DFT results

* WMo [Cmme]: r2SCAN distance from molybdenum to the furthest atom in its first coordination sphere 2.741 Å
* W3MoSe8 [Pmm2], +3% equibiaxial strain in (010): PBE+D3(BJ) distance from molybdenum to the furthest atom in its first coordination sphere 2.556 Å, relative change in the (010) interplanar spacing -1.119 %